| Formula | Space group | System | Method | Remark | Result |
|---|---|---|---|---|---|
| Sc3RhCo2Ge3 | Amm2 | - | DFT (r2SCAN) | - | volume 15.5 Å³ per atom |
| Na2PtS2 | Immm | - | hybrid DFT (HSE06) | doubtful | mean electron effective mass 0.41 electron masses |
| NaInSbH | P63mc | - | DFT (r2SCAN) | - | mean electron effective mass 0.09 electron masses |
| CaCrCoC2 | I-4m2 | parallel magnetic moments | DFT (PBEsol) | - | volume 12.0 Å³ per atom |
| SnS3 | P21/m | at 1.5 GPa | QSGW | - | onset of strong absorption (10 per μm) 1.458 eV; reflectance at 589 nm 42.53 %; refractive index at 589 nm 3.763; extinction coefficient at 589 nm 1.872; refractive index at 193 nm 1.877; extinction coefficient at 193 nm 1.742 |
| C4H5BrClN3 | P-1 | - | HISS | - | computed band gap 3.82 eV |
| CuInSbTe4 | Imma | - | DFT (r2SCAN) | - | density of states within about 0.4 eV of the Fermi level 0.538 states/eV per atom; shear modulus (Hill average) 13.93 GPa; Young's modulus (Hill average) 38.26 GPa; Poisson's ratio (Hill average) 0.373; longitudinal speed of sound in a polycrystal 3.314 km/s; transverse speed of sound in a polycrystal 1.491 km/s |
| Ni7Sb | Fm-3m | - | DFT (r2SCAN) | - | volume 11.6 Å³ per atom |
| Pd2Zn | Pnma | - | DFT (r2SCAN) | - | computed band gap 0.00 eV |
| hexagonal K3Bi | P63/mmc | at 4 GPa | DFT (r2SCAN) | - | computed smallest direct gap 0.791 eV |
| Ti4Ir2Co4NiPtAl4 | I-42m | - | DFT (r2SCAN) | - | lattice constant a 5.988 Å; lattice constant c 11.94 Å; density 9.101 g/cm³; mean distance to the nearest neighbour 2.567 Å; shortest distance from Ni to its first shell of neighbours 2.551 Å; longest distance from Ni to its first shell of neighbours 2.555 Å |
| Hf2Sn3S4Se6 | P3m1 | -0.75% biaxial strain parallel to (0001) | r²SCAN+rVV10 | - | computed band gap 0.65 eV |